Calculated properties

- AlInSb2 [R3m, No. 160], lead dopant on an indium site, under -1% of biaxial strain in the (0001) plane ({111} on the underlying cubic axes), 1 in 7: AM05 calculated gap between filled and empty levels 0.000 eV